Calculated properties

At the GGA-PBEsol level, MnNbC2 [P63/mmc] shows an enthalpy of formation of -0.04 eV per atom.